{"formula": "stannite Cu2CdSiTe4", "sg": "I-42m", "case": "+1% biaxial strain in the (001) plane", "xc": "hybrid DFT (HSE06)", "unit-cell edge length a [angstrom]": 6.226, "lattice constant c [angstrom]": 11.76, "crystal density [g/cm3]": 5.669, "avg. NN distance r_NN [angstrom]": 2.597, "minimum distance from Si to its nearest neighbors [angstrom]": 2.542, "maximum distance from Si to its first-shell neighbors [angstrom]": 2.542, "measured": "unstrained Cu2CdSiTe4 (stannite, I-42m): a = 6.11, c = 11.811 Å (300 K), density 5.86 g/cm³ (300 K, X-ray)"}
{"formula": "tetragonal ordered In₀.₂₅Al₀.₇₅As", "sg": "I4̄2m", "xc": "r²SCAN+D4+SOC", "volume per atom [A^3/atom]": 23.9}